1. VWN$_2$ [Pmm2], Ti substitutional on vanadium, 1 out of 8: DFT (PBEsol) substitution energy -1.34 eV
2. TiSn$_3$S$_8$ [R$\bar{3}$m], P substitutional on S (next to 2 Sn and 1 Ti), 1 out of 16: PET-OMat-S (machine-learned potential) substitution energy 1.93 eV
3. Nb$_6$AlSiC$_4$ [P$\bar{6}$m2], Zn substitutional on Al, 1 out of 4: r2SCAN meta-GGA (remark: doubtful: it includes the strain energy of another functional's geometry) substitution energy 0.48 eV
4. HfTiNi$_2$Sn$_2$ [Pmn2$_1$], Bi substitutional on Sn (next to 4 Hf, 4 Ni and 2 Ti), 1 out of 8: DFT-LDA (remark: doubtful: it includes the strain energy of another functional's geometry) substitution energy 1.04 eV